When the initial uptake of tetrakis(dimethylamido)hafnium after the inhibitor iodoethane (100 Pa; a full layer wherever it stays) on bare W(110) versus amorphous HfO2 with 6.7 OH per nm² (precursor at 10 Pa) is calculated with transition-state theory on rev-vdW-DF2//r2SCAN+rVV10 (no better than guessing on published processes) (remark: this method missed its lab check on sticking probabilities; first steps on ideal surfaces, not a film's selectivity; one patch of a glass that a learned potential made; the limits are for a further step that takes 1 s or no time; this approach missed its lab check on selectivity; uptake on HfO2 may be too high; uptake on W(110) may be too high), the lower bound on log10(r_uptake on W(110) / r_uptake on HfO2) at 150 °C is -16.7, the lower bound on log10(r_uptake on W(110) / r_uptake on HfO2) at 250 °C is -15.5, the lower bound on log10(r_uptake on W(110) / r_uptake on HfO2) at 350 °C is -14.6, the upper limit of log10(R_W(110)/R_HfO2) for uptake at 150 °C is -14.6, the upper limit of log10(R_W(110)/R_HfO2) for uptake at 250 °C is -13.9 and the upper limit of log10(R_W(110)/R_HfO2) for uptake at 350 °C is -13.2.